First-principles data

When Cs2BiCu3F12 (No. 166) is calculated with DFT-r2SCAN, the net magnetization is 0.22 μB/atom.
When K3CeAc2Se6 (No. 12) is calculated with r²SCAN+rVV10, the net magnetization is 0.08 μB/atom.
When ScCo6Ge6 (Imm2) is calculated with DFT-r2SCAN, the net magnetization is 0.00 μB/atom.
We ran DFT-r2SCAN on RbCrOsO6 (No. 149) and found that its net magnetization is 0.00 μB/atom.
We ran DFT-r2SCAN on Mn3CoRu2As3 (No. 38) and found that its net magnetization is 1.28 μB/atom.
We ran DFT-r2SCAN on α-MnSe (Fm-3m) and found that its net magnetization is 0.00 μB/atom.
We ran DFT-r2SCAN on YCoGa (No. 189) and found that its net magnetization is 0.00 μB/atom.
We ran DFT-r2SCAN on Tl3Cu2CdF9 (No. 164) and found that its net magnetization is 0.13 μB/atom.
We ran r²SCAN+U on CaCo3V4O12 (No. 1) and found that its net magnetization is 0.00 μB/atom.
When Ce2TcNi3Si4 (P-4m2) is calculated with DFT-r2SCAN, the net magnetization is 0.16 μB/atom.
When Tl2TcCl6 (No. 225) is calculated with r²SCAN+rVV10, the net magnetization is 0.00 μB/atom.
When NaTlNpCl6 (P-31c) is calculated with r²SCAN+rVV10, the net magnetization is 0.33 μB/atom.
When VH2P3O10 (P21/c) is calculated with r²SCAN+U, the net magnetization is 0.12 μB/atom.
We ran r²SCAN+U on Sr2TaVO6 (No. 87) and found that its net magnetization is 0.00 μB/atom.
We ran DFT-r2SCAN on Cs5Ac2F12 (No. 12) and found that its net magnetization is 0.05 μB/atom.
We ran r²SCAN+U on Mn2CrV3(PO4)6 (No. 1) and found that its net magnetization is 0.00 μB/atom.